DFT results

orthorhombic AlBiS (space group Cmc2₁, No. 36), ε_biax = -2% in the (001) plane / r²SCAN / density of electronic states g(E) within roughly 0.2 eV on either side of the Fermi level 0.122 states/eV per atom / mean in-plane stress σ_∥ (positive = tensile) -1.996 GPa
tetragonal Ti₄FeZn (space group P4/mmm, No. 123) / r2SCAN-L / density of electronic states g(E) within roughly 0.2 eV on either side of the Fermi level 0.652 states/eV per atom
tetragonal TiW (space group P4/mmm, No. 123) / PBEsol / density of electronic states g(E) within roughly 0.4 eV on either side of the Fermi level 1.466 states/eV per atom / total-energy difference E − E(ordered Fd-3m) 118.9 meV/atom
monoclinic SnCd₃S₄ (space group Pm, No. 6) / TM / median optical transition energy E_med 4.540 eV
MgInAlSe4 (space group I-4) / LAK (remark: doubtful: it includes the strain energy of another functional's geometry) / formation energy per atom -1.04 eV per atom
tetragonal LuInSn₂ (space group P4/nmm, No. 129), +1.5% shear, axes [110] and [001] / r²SCAN / density of electronic states g(E) within roughly 0.2 eV on either side of the Fermi level 0.399 states/eV per atom / strain energy E_s 0.371 meV/atom / shear stress component 0.279 GPa
monoclinic CaCd₂S₃ (space group C2/m, No. 12) / HSE12 / V/N 21.1 Å3/atom
monoclinic In₂Al₂BP₅ (space group Cm, No. 8), under biaxial strain of +2.4% in the (010) plane, other dimensions fixed / GW (G0W0 from r2SCAN) / theoretical band gap 1.56 eV
tetragonal Mo₂RhCo (space group P4/mmm, No. 123) / PBEsol / bulk modulus B 290 GPa
BaCa2Ag3O6 (space group C2/m) / HISS+SOC / theoretical band gap 0.00 eV
chalcopyrite ZnSnP₂ (space group I-42d, No. 122), ε_biax = +2% in the (110) plane / PBEsol+D3 / V/N 22.7 Å3/atom
monoclinic K₂ZrTiO₆ (space group Cm, No. 8), ε = +1.6% along [100], all other strain components zero / r²SCAN / effective mass of electrons 1.70 m_e